Q: What does ωB97X-D3(BJ) give for gaseous Ni(SiH2Cl)(tmeda)Cl (tmeda: tetramethylethylenediamine)?
A: The dipole moment is 9.90 D.

Q: What does ωB97M-V without VV10//ωB97X-D3(BJ) give for gaseous HfF3(NH2) (name: amidotrifluorohafnium)?
A: The dipole moment is 2.39 D.